Calculated properties

formula  space group  system  theory  remark  result
GaAuBa(100) slab  P213  top layer Ga, then Ba  r²SCAN  -  vertical relaxation of surface gallium (negative towards the centre of the slab) -0.05 Å
Ir2Sm3Si2(010) slab  Cmcm  top layer 2 Sm, then Ir  r²SCAN  -  vertical relaxation of surface samarium (negative towards the centre of the slab) -0.24 Å
BeHgS2(101) slab  I-42d  top layer a half layer of S, then Hg  r²SCAN  -  vertical relaxation of surface sulfur (negative towards the centre of the slab) 0.08 Å
TaTe3(010) slab  Cmcm  top layer Te, then 2 Te  r²SCAN+rVV10  -  vertical relaxation of surface tellurium (negative towards the centre of the slab) -0.02 Å
InMnO3(10-10) slab  P63/mmc  top layer MnO2, then In2O2  r²SCAN+U  -  vertical relaxation of surface oxygen (negative towards the centre of the slab) -0.08 Å; vertical relaxation of surface manganese (negative towards the centre of the slab) -0.27 Å
GeB3  Imma  (110) surface, ending in B over 2 B  r²SCAN  -  vertical relaxation of surface boron (negative towards the centre of the slab) -0.18 Å
Eu2Cu(SO4)2(TeO3)2  P-1  (010) surface, ending in O over O and EuSO2Te  r²SCAN  -  vertical relaxation of surface oxygen (negative towards the centre of the slab) -0.18 Å
beta-GaAgO2(010) slab  -  top layer O, then AgGa  r²SCAN  -  vertical relaxation of surface oxygen (negative towards the centre of the slab) 0.23 Å
RhMgTeO6(0001) slab  P-31c  top layer a half layer of Mg, then 3 O  r²SCAN  -  vertical relaxation of surface magnesium (negative towards the centre of the slab) -1.60 Å
cubic Laves phase YCo2  Fd-3m  (100) surface, ending in half a plane of Y over 2 Co  r²SCAN  -  vertical relaxation of surface yttrium (negative towards the centre of the slab) -0.01 Å
Gd2B4O9(100) slab  P-1  top layer a half layer of B, then O  r²SCAN  -  vertical relaxation of surface boron (negative towards the centre of the slab) -0.57 Å
ZnCaO2(001) slab  Pnma  top layer O, then Zn  r²SCAN  -  vertical relaxation of surface oxygen (negative towards the centre of the slab) -0.15 Å
Ca3SiO  Pnma  (100) surface, ending in Ca over CaSiO  r²SCAN  The ionisation energy lies outside the usual range, so it may be wrong  vertical relaxation of surface calcium (negative towards the centre of the slab) -0.35 Å
tetragonal double perovskite WZnSr2O6(100) slab  -  top layer O, then O  r²SCAN  -  vertical relaxation of surface oxygen (negative towards the centre of the slab) -0.21 Å
Al5Ir6Mn(010) slab  Cmmm  top layer Ir2Al2, then MnIr2Al  r²SCAN  -  vertical relaxation of surface aluminum (negative towards the centre of the slab) 0.10 Å; vertical relaxation of surface iridium (negative towards the centre of the slab) -0.11 Å
Rh2ZnGe  Fm-3m  (100) surface, ending in half a plane of ZnGe over 2 Rh  r²SCAN  -  vertical relaxation of surface zinc (negative towards the centre of the slab) -0.07 Å; vertical relaxation of surface germanium (negative towards the centre of the slab) -0.27 Å